First-principles data

r2SCAN+rVV10 predicts that rhombohedral K3Y3PuS8 in R-3m has a hole effective mass in the ab plane of 1.5 m_0 and a hole effective mass along the c axis of 9.9 m_0. r2SCAN meta-GGA predicts that Y3MgIr2PtZn2 in Amm2 has an Y 4d PDOS at EF (states/eV/Y atom) of 0.76, an Ir 5d PDOS at EF (states/eV/Ir atom) of 0.39, a Pt 5d PDOS at EF (states/eV/Pt atom) of 0.14 and a Zn 3d PDOS at EF (states/eV/Zn atom) of 0.010.